First-principles data

ZrNbMo2N4 in P-3m1 by MACE-MPA-0 (machine-learned potential) => C44 49.41 GPa, VRH Poisson's ratio 0.384, longitudinal acoustic velocity (polycrystalline average) 6.806 km s⁻¹, aggregate shear-wave velocity V_S 2.956 km s⁻¹, Debye temperature derived from elastic moduli 448.1 K